DFT results

r2SCAN with the gap of HSE06, with independent particles gives tetragonal SnHgK2Te4 (space group I-42m) a maximum principal long-wavelength index of refraction of 3.04 and an oscillator energy in the single-oscillator model of refractive index dispersion of 3.6 eV.

r2SCAN+rVV10, with independent particles predicts that monoclinic Pb3B2O6 (space group C2/m) (gap: own) has a maximum principal long-wavelength index of refraction of 2.25 and an oscillator energy in the single-oscillator model of refractive index dispersion of 6.2 eV.

r2SCAN with the gap of HSE06, with independent particles predicts that orthorhombic CaSrGe (space group Pnma) has a maximum principal long-wavelength index of refraction of 3.55 and an oscillator energy in the single-oscillator model of refractive index dispersion of 2.6 eV.

r2SCAN+rVV10 with the gap of HSE06, with independent particles predicts that W3MoSe8 (space group P-6m2) has a maximum principal long-wavelength index of refraction of 3.70 and an oscillator energy in the single-oscillator model of refractive index dispersion of 3.7 eV.

r2SCAN, with independent particles predicts that monoclinic Pb2TiO9As2 (space group C2/c) (gap: own) has a maximum principal long-wavelength index of refraction of 2.30 and an oscillator energy in the single-oscillator model of refractive index dispersion of 5.8 eV.

r2SCAN with the gap of HSE06, with independent particles predicts that orthorhombic Ta2Sr2O7 (space group Cmcm) has a maximum principal long-wavelength index of refraction of 2.02 and an oscillator energy in the single-oscillator model of refractive index dispersion of 9.1 eV.

r2SCAN with the gap of HSE06, with independent particles gives tetragonal NbLaNaKO5 (space group P4/nmm) a maximum principal long-wavelength index of refraction of 1.88 and an oscillator energy in the single-oscillator model of refractive index dispersion of 9.5 eV.

r2SCAN with the gap of HSE06, with independent particles predicts that monoclinic Ti3PbO7 (space group P21/m) has a maximum principal long-wavelength index of refraction of 2.37 and an oscillator energy in the single-oscillator model of refractive index dispersion of 7.0 eV.